Simulation summary

At the r2SCAN on HSE06 geometries level, a defect pair of an Au substitutional and a Ge substitutional in diamond cubic Si (charge +1, spin 1, about Cs symmetry, nucleus: Si with 4 Si at 2.35 to 2.36 Å, 5.95 Å from the atom with the most spin, mean of 2 alike) (remark: the ground state is unsure; the isotropic part lacks core polarization) shows an isotropic ²⁹Si hyperfine coupling a of -11.3 MHz and an axial ²⁹Si hyperfine coupling b (A∥ = a + 2b) of -2.42 MHz.
According to HSE06, Os on Al's site in wurtzite AlN (space group P63mc) (net spin 3 μB at charge -2 and 2 μB at charge -3) (remark: such values missed their lab check) has a relaxation energy (charge -2, from the geometry of charge -3) of 0.90 eV, a Huang Rhys factor (charge -2, from the geometry of charge -3) of 38, an effective phonon energy (charge -2, along the -2/-3 configuration coordinate) of 20 meV, a relaxation energy (charge -3, from the geometry of charge -2) of 0.95 eV, a Huang Rhys factor (charge -3, from the geometry of charge -2) of 33 and an effective phonon energy (charge -3, along the -2/-3 configuration coordinate) of 24 meV.
According to RPBE//rev-vdW-DF2, SiBr3N(CH3)2(ads) → N(CH3)2(ads) + SiBr3(ads) on ZrSi2(021) (Si termination, axis order c < a < b) (remark: not checked against measurements) has a reaction energy (each species adsorbed separately) of -0.94 eV.
At the ωB97M-V/C-PCM//B3LYP-D4 level, the Si-H cleavage reaction between the NH2O⁻ anion and SiGe in aqueous media (cluster model: SiH(GeH3)2-H) (3 further explicit waters, etchant at 1 mol/L, associative path) (remark: this method missed its lab check) shows a Gibbs energy barrier at 25 °C (largest rise from the reactants or any minimum reached first) of 75.1 kJ/mol and a log10 of the Eyring rate per bond in s⁻¹ (25 °C, 1 mol/L of etchant) of -0.4.
According to r2SCAN ΔSCF, Zr on La's site next to interstitial H in hexagonal La2O3 (space group P-3m1) (charge 0, on the O site with 4 La at 2.37 to 2.45 Å, atom: O with 1 Zr at 2.20 Å and 5 La at 2.62 to 3.24 Å, 2.2 Å from the defect) (remark: such values missed their lab check) has a core-level O 1s binding-energy shift (relative to the same site in the perfect crystal) of 0.44 eV, a core-level O 1s binding-energy shift (relative to the mean over O's sites in the perfect crystal) of 0.18 eV, an initial-state part of the O 1s shift (relative to the same site in the perfect crystal) of 0.34 eV and a final-state (screening) part of the O 1s shift (relative to the same site in the perfect crystal) of 0.10 eV.
At the r2SCAN level, a defect pair of Sn at the Hf position and Cu at an interstitial site in monoclinic HfO2 (charge -1, atom: O with 2 Hf at 1.97 to 2.10 Å and 1 Sn at 2.22 Å, 2.2 Å from the defect) shows a Bader charge of O (ground state) of -1.29 e and a change in the Bader charge of O (from the perfect crystal) of 0.01 e.
At the ωB97M-V//r2SCAN+rVV10 level, SiH(NMe2)3 adsorbed on bare β-Si3N4(0001) (coverage 0.67 per nm², reacted: split into SiC6H18N3 (on N and Si) and H (on N), 1 C-H bond opened) (remark: not checked against measurements; the surface is metastable, as it has a lower form; other products may be lower) shows a reactive adsorption energy from the gas (negative if exothermic) of -6.75 eV.
According to harmonic transition-state theory on rev-vdW-DF2, the reaction RhO(hfac)* → Rh(hfac)* + O* on Rh(100) (hfac: hexafluoroacetylacetonate) (remark: this method missed its lab check on barriers) has a log10 of the forward rate constant in s⁻¹ (200 °C) of 8.0, a log10 of the forward rate constant in s⁻¹ (300 °C) of 8.9 and a log10 of the forward rate constant in s⁻¹ (400 °C) of 9.6.
According to rev-vdW-DF2, Al(CH3)2ClI* → Al(CH3)2I* + Cl* on η2-CuAl(001) (Al/Cu-terminated, axis convention b < c < a) (remark: this method missed its lab check) has an activation barrier from the adsorbed reactant of 0.62 eV.
According to r2SCAN, an O atom (bonded to 1 In and 3 Zn; 2.73 Å from the defect) at an O vacancy holding two H (charge +2; as one H on metal and a hydroxyl; the missing O was bonded to 3 In and 1 Zn; nearest metals In at 2.1 Å, In at 2.1 Å, Zn at 2.5 Å, In at 2.6 Å and Zn at 3.2 Å) in amorphous In-Ga-Zn oxide (In:Ga:Zn = 2:1:3) (remark: not checked against measurements; a learned potential made the glass; without the cell's charged background, about 0.2 eV higher per unit of positive charge; with the core hole its sign may differ) has an initial-state O 1s binding-energy shift (relative to its element's mean in the defect-free film) of 0.32 eV and an initial-state O 1s binding-energy shift (relative to the same atom without the defect) of 0.17 eV.
At the ωB97M-V/SMD//B3LYP-D4 level, the oxidation of the Si-Si linkage in Si(SiH3)(OH)2-SiH3 (a molecular model of silicon) in aqueous media with HOCl as the oxidant (3 further explicit waters, etchant at 1 mol/L, an alternative to the lowest path found, multistep oxidation) (remark: this method missed its lab check; only the oxidant's O transfer was searched, and its Cl transfer may be much faster) shows a Gibbs energy barrier at 25 °C (largest rise from the reactants or any minimum reached first) of 86.8 kJ/mol.
At the r2SCAN+rVV10 level, the band of the Si-O stretch of O bonded to Ga and Si (one mode per cell) at the reacting site before the step O-H* + O-Si(SiCl3)Cl2* → (O)2Si(SiCl3)Cl* + HCl (earlier: Si2Cl6 binds at O-H and loses Cl as HCl; SiCl3 = trichlorosilyl) on a-InGaZnO4 terminated by OH at an areal density of 6.9 nm⁻² (1.2 nm² cell) (remark: not checked against measurements; one small patch, and a learned potential made the glass) shows an infrared intensity (per cell, field normal to the surface) of 36 km/mol.
According to transition-state theory on rev-vdW-DF2//r2SCAN+rVV10, the reaction B(CH3)3(g) → B(CH3)2* + CH3* (dissociative adsorption) at two bonded surface atoms (bare C and bare C) on otherwise H-passivated C(110) diamond surface (1.07 nm² cell) (remark: r2SCAN+rVV10 missed its lab check on barriers; a higher saddle may lie on the way) has a log10 of the rate constant of crossing the barrier in s⁻¹ (from the adsorbed state, 700 °C) of 6.1, a log10 of the rate constant of crossing the barrier in s⁻¹ (from the adsorbed state, 900 °C) of 7.2 and a log10 of the rate constant of crossing the barrier in s⁻¹ (from the adsorbed state, 1100 °C) of 7.9.
According to r2SCAN+rVV10, a supported Sb_4 cluster on hydroxylated α-Al2O3(0001) at a bridging-OH density of 15.3 nm⁻² (unreacted with the surface) (remark: this method missed its lab check; the flat form isn't level) has an energy of the heaped or upright form less the flat-lying form of -1.65 eV.
At the PBEsol on r2SCAN geometries level, an extra Ag atom in amorphous W39Si23N38 (relaxed from the largest voids, mean over sites) (remark: the same calculation in r2SCAN missed its lab check; a learned potential made the glass; an estimate, as the glass settled further at some sites; some hops end in hardly any well; single hops understate the barrier to diffusion) shows a solution energy at the easiest hop's saddle (against bulk Ag) of 2.53 eV.
According to HSE06, Ru at an interstitial site in tetragonal perovskite BaO3Ti (with the pure elements as reservoirs) (remark: the perfect host is probably unstable at 0 K; a lower state may be missing; a hybrid suits this metal reservoir poorly; not checked against measurements) has a formation energy with Fermi level at valence band top (charge +2) of 0.00 eV.